First-principles data

| Crystal | Symmetry | Case | Method | Result |
|---|---|---|---|---|
| Y$_{2}$MoO$_{12}$Se$_{3}$ | P-1 | Cl$_\text{O}$ center, 2i site at (0.21, 0.17, 0.95) | r2SCAN with HSE06 band edges | zero phonon line (hole capture at charge 0) 2.54 eV; relaxation energy (hole capture at charge 0) 0.78 eV; mean phonon energy (hole capture at charge 0) 75 meV; lower bound on the Huang Rhys factor (hole capture at charge 0) 10.4; classical barrier to nonradiative capture (hole capture at charge 0) 1.01 eV; emission peak if radiative (hole capture at charge 0) 1.77 eV |
| PbNa$_{4}$O$_{4}$ | P-1 | - | r²SCAN | calculated least direct gap with spin-orbit coupling 1.82 eV |